Task: estimate the HSE06 on r²SCAN geometries result for an O atom (bonded to 1 In, 2 Ga and 1 Zn; 3.23 Å from the defect) at an O vacancy holding one H (charge +1; as H on metal; the missing O was bonded to 1 In, 1 Ga and 2 Zn; nearest metals Ga at 2.0 Å, Zn at 2.2 Å, Zn at 2.4 Å, In at 3.0 Å and Ga at 3.1 Å) in a-InGaZnO4 (remark: such values missed their lab check; a learned potential made the glass).
Answer: ¹⁷O quadrupole coupling constant (C_Q) -2.74 MHz